When the band of the rock of CH3 bonded to Si (mixed with the antisymmetric Si-C stretch of CH3 bonded to Si; the 2nd highest in wavenumber of 3 such; 2 modes per cell) at the reacting site before the step O-SiMe3* + [AlMe2(OiPr)]2 → O-Al2Me3(OiPr)2* + SiMe4 (earlier: SiMe3(NMe2) binds at O-H and loses NMe2 as HNMe2) on α-cristobalite SiO₂(101) slab bearing 4.9 single silanols (≡Si-OH) per square nanometer of surface (1.6 nm² per periodic cell) is calculated with r2SCAN+rVV10 (remark: such values missed their lab check in r2SCAN+rVV10), the intensity-weighted ⟨ν̃_harm⟩ is 763 cm⁻¹ and the harmonic wavenumber with deuterium substituted for hydrogen is 622 cm⁻¹. When F substituting for O neighboring Zr substituting for Hf in ferroelectric orthorhombic hafnia (charge 0, spin 1/2, on the O site with 3 Hf at a mean 2.10 Å, about C1 symmetry, nucleus: Hf with 7 O at 2.06 to 2.25 Å, 3.22 Å from the atom with the most spin) is calculated with r2SCAN on HSE06 geometries (remark: the electron may be partly the host's own), the atomic spin population (Voronoi partitioning) is 0.106 electrons.